Simulation summary

HSE06 run on WMoPtAl9 (space group P312, no. 149), zinc-on-aluminum substitution (site 4 of 4), on 1 of 27 sublattice sites finished: density of electronic states g(E) within roughly 0.4 eV on either side of the Fermi level = 0.339 states/eV per atom
r2SCAN run on Ru5Pt3 (space group Cmm2, no. 35), neutral antisite platinum on the ruthenium sublattice (next to 5 Pt and 7 Ru), 32 atoms/cell finished: density of electronic states g(E) within roughly 0.4 eV on either side of the Fermi level = 1.173 states/eV per atom
r2SCAN run on delta-Al3Ni2 (space group P-3m1, no. 164), molybdenum-on-aluminum substitution (6-fold site), on 1 of 18 sublattice sites finished: density of electronic states g(E) within roughly 0.4 eV on either side of the Fermi level = 0.345 states/eV per atom
r2SCAN+D3(BJ) run on Pd5Cu7 (space group C2/m) finished: density of electronic states g(E) within roughly 0.4 eV on either side of the Fermi level = 0.439 states/eV per atom
rev-vdW-DF2 run on B20 PtAl (space group P2_13, no. 198), palladium-on-aluminum substitution, on 1 of 16 sublattice sites finished: density of electronic states g(E) within roughly 0.4 eV on either side of the Fermi level = 0.330 states/eV per atom
HSE06 run on ScRhCoIn (space group F-43m, no. 216), neutral antisite scandium on the rhodium sublattice, 32 atoms/cell finished: density of electronic states g(E) within roughly 0.4 eV on either side of the Fermi level = 0.453 states/eV per atom, DOS spin polarization near EF = -8.24 %, total spin moment ms of the cell = 6.583 Bohr magnetons, maximum local spin moment = 1.673 Bohr magnetons
HSE06 run on Pt2Sn3 (space group P6_3/mmc, no. 194), silver-on-platinum substitution, x_Ag = 8.33% finished: density of electronic states g(E) within roughly 0.4 eV on either side of the Fermi level = 0.254 states/eV per atom
HSE06 run on Y4Pd3Ge (space group Pmm2, no. 25), neutral vacant yttrium site (next to 1 Ge and 6 Pd), 32 atoms/cell finished: density of electronic states g(E) within roughly 0.4 eV on either side of the Fermi level = 0.459 states/eV per atom